Computed values

Within r²SCAN, orthorhombic SnGeP2 (No. 46) is found to have a lightness (L*) of 77, a redness (a*) of 1, a colour coordinate b* of -8 and a C*ab of 8.

YScAu6 (Pmm2) was studied in r²SCAN, where its electronic DOS at the Fermi energy equals 0.37 per eV per atom.

Within r2SCAN+rVV10, tetragonal Rb2HfBr2F4 (No. 139) is found to have an average Rb Bader charge of 0.90 e, an average Hf Bader charge of 2.74 e, an average Br Bader charge of -0.70 e and an average F Bader charge of -0.78 e.

MnAuGa (Immm) was studied in r²SCAN, where its size of the Ga NMR quadrupolar coupling CQ equals 36.5 MHz and its highest pure quadrupole resonance frequency of gallium equals 18.5 MHz.

Within r²SCAN, tetragonal CoRh4Zn2Ge (No. 123) is found to have a magnetic moment per atom of 0.4 μ_B/atom.

olivine LiNiPO4 was studied in r2SCAN+U, where its magnetic moment per atom equals 0.0 μ_B/atom.

monoclinic BaTi2F10 (No. 15) was studied in r²SCAN, where its average volume per atom equals 14 Å³/atom.

Within r2SCAN+rVV10, trigonal Sr2YbS3 (No. 164) is found to have a plasma frequency ωp of 0.95 eV, an rms Fermi velocity ⟨v_F²⟩^(1/2) of 1.63 ×10⁵ m/s, a ρ·λ of 162 ×10⁻¹⁶ Ω m², a lowest plasma frequency ωp of 0.92 eV, a largest principal plasma frequency of 0.96 eV and a product of resistivity and electron mean free path along the most favourable axis of 147 ×10⁻¹⁶ Ω m².